Calculated properties

Within optB88-vdW//rev-vdW-DF2, Cl/CoAl(110) adlayer system with atomic Cl on the mixed Al/Co termination (periodic surface cell of 0.91 square nanometres) (remark: not checked against measurements) is found to have an integral formation energy per adsorbate at 1.1 nm⁻², referred to gaseous Cl₂ of -2.38 eV, an integral formation energy per adsorbate at 3.3 nm⁻², referred to gaseous Cl₂ of -2.42 eV, an integral formation energy per adsorbate at 4.4 nm⁻², referred to gaseous Cl₂ of -2.45 eV, an integral formation energy per adsorbate at 6.6 nm⁻², referred to gaseous Cl₂ of -2.25 eV, an integral formation energy per adsorbate at 7.7 nm⁻², referred to gaseous Cl₂ of -2.15 eV and an integral formation energy per adsorbate at 8.8 nm⁻², referred to gaseous Cl₂ of -2.11 eV.
Within optB88-vdW//rev-vdW-DF2, a layer of surface-bound NH₂ on (010)-oriented NiSi with nickel–silicon termination (unit cell with b < a < c) (periodic surface cell of 1.16 square nanometres) (remark: not checked against measurements; the surface itself rearranges; lies above a mixture of thinner and denser layers in rev-vdW-DF2; may be far too high, as forms that rebuild the surface were set aside) is found to have an E_form per adsorbate (mean, 13.0 nm⁻², reference states NH₃(g), H₂(g)) of -0.29 eV.
Within RPBE//rev-vdW-DF2, Co(ads) on CoSi₂(110), mixed Co–Si termination (periodic surface cell of 1.21 square nanometres) (remark: not checked against measurements; lies above a mixture of thinner and denser layers in rev-vdW-DF2; may be far too high, as forms that rebuild the surface were set aside) is found to have a ΔEf per adsorbate at 17.3 nm^-2 vs. Co(s), mean of 0.17 eV.
a layer of F adatoms on Si-terminated PtSi (011) (axes b < a < c) (periodic surface cell of 1.58 square nanometres) was studied in RPBE//rev-vdW-DF2 (remark: not checked against measurements; lies above a mixture of thinner and denser layers in rev-vdW-DF2; may be far too high, as forms that rebuild the surface were set aside), where its integral formation energy per adsorbate at 5.7 nm⁻², referred to gaseous F₂ equals -4.16 eV.
Within RPBE//rev-vdW-DF2, an adlayer of atomic B on Mo(111) (1.2 nm² cell) (remark: lies above a mixture of thinner and denser layers in rev-vdW-DF2) is found to have an E_form per adsorbate (mean, 3.3 nm⁻², reference states BH₃(g), H₂(g)) of -1.55 eV, an E_form per adsorbate (mean, 4.2 nm⁻², reference states BH₃(g), H₂(g)) of -1.55 eV and an E_form per adsorbate (mean, 5.8 nm⁻², reference states BH₃(g), H₂(g)) of -1.48 eV.
Within r2SCAN+rVV10//rev-vdW-DF2, the NH₂* adlayer on Mo–Si-terminated tetragonal MoSi₂(110) (periodic surface cell of 1.25 square nanometres) (remark: not checked against measurements; the surface itself rearranges; at best metastable in rev-vdW-DF2; lies above a mixture of thinner and denser layers in rev-vdW-DF2) is found to have an E_form per adsorbate (mean, 13.6 nm⁻², reference states NH₃(g), H₂(g)) of -0.14 eV.
an adlayer of BH on Ru(10-11) (0.93 nm² cell) was studied in rev-vdW-DF2, where its E_form per adsorbate (mean, 1.1 nm⁻², reference states BH₃(g), H₂(g)) equals -2.44 eV, its E_form per adsorbate (mean, 4.3 nm⁻², reference states BH₃(g), H₂(g)) equals -2.36 eV, its E_form per adsorbate (mean, 7.6 nm⁻², reference states BH₃(g), H₂(g)) equals -2.23 eV, its E_form per adsorbate (mean, 9.7 nm⁻², reference states BH₃(g), H₂(g)) equals -2.14 eV, its E_form per adsorbate (mean, 11.9 nm⁻², reference states BH₃(g), H₂(g)) equals -2.09 eV and its E_form per adsorbate (mean, 15.1 nm⁻², reference states BH₃(g), H₂(g)) equals -2.03 eV.
Within optB88-vdW//rev-vdW-DF2, Ir(111) slab with a SiH adsorbate layer (periodic surface cell of 1.03 square nanometres) is found to have an E_form per adsorbate (mean, 1.0 nm⁻², reference states SiH₄(g), H₂(g)) of -1.98 eV, an E_form per adsorbate (mean, 3.9 nm⁻², reference states SiH₄(g), H₂(g)) of -1.89 eV, an E_form per adsorbate (mean, 5.8 nm⁻², reference states SiH₄(g), H₂(g)) of -1.80 eV, an E_form per adsorbate (mean, 7.8 nm⁻², reference states SiH₄(g), H₂(g)) of -1.71 eV, an E_form per adsorbate (mean, 9.7 nm⁻², reference states SiH₄(g), H₂(g)) of -1.50 eV and an E_form per adsorbate (mean, 10.7 nm⁻², reference states SiH₄(g), H₂(g)) of -1.36 eV.
Within rev-vdW-DF2, atomic O adlayer on Cu(111) (periodic surface cell of 0.9 square nanometres) is found to have an integral formation energy per adsorbate at 1.1 nm⁻², referred to gaseous O₂ of -1.75 eV and an integral formation energy per adsorbate at 4.4 nm⁻², referred to gaseous O₂ of -1.76 eV.
the NH(ads) layer on TiSi(210) (Si-term., b < c < a) (periodic surface cell of 0.97 square nanometres) was studied in RPBE//rev-vdW-DF2 (remark: not checked against measurements), where its E_form per adsorbate (mean, 1.0 nm⁻², reference states NH₃(g), H₂(g)) equals -0.41 eV, its E_form per adsorbate (mean, 4.1 nm⁻², reference states NH₃(g), H₂(g)) equals -0.33 eV, its E_form per adsorbate (mean, 6.2 nm⁻², reference states NH₃(g), H₂(g)) equals -0.20 eV, its E_form per adsorbate (mean, 8.2 nm⁻², reference states NH₃(g), H₂(g)) equals -0.17 eV, its E_form per adsorbate (mean, 9.2 nm⁻², reference states NH₃(g), H₂(g)) equals -0.08 eV and its E_form per adsorbate (mean, 10.3 nm⁻², reference states NH₃(g), H₂(g)) equals 0.00 eV.
Within rev-vdW-DF2, C adlayer on the Si-terminated NiSi₂(111) surface (periodic surface cell of 1.15 square nanometres) (remark: not checked against measurements; the surface itself rearranges; lies above a mixture of thinner and denser layers in rev-vdW-DF2) is found to have an E_form per adsorbate (mean, 3.5 nm⁻², reference states CH₄(g), H₂(g)) of 2.94 eV.
CH adsorbed on Al-terminated γ-TiAl(110) (periodic surface cell of 1.37 square nanometres) was studied in r2SCAN+rVV10//rev-vdW-DF2 (remark: not checked against measurements; the surface itself rearranges; the slab's lower magnetic state isn't used), where its E_form per adsorbate (mean, 8.8 nm⁻², reference states CH₄(g), H₂(g)) equals 1.22 eV.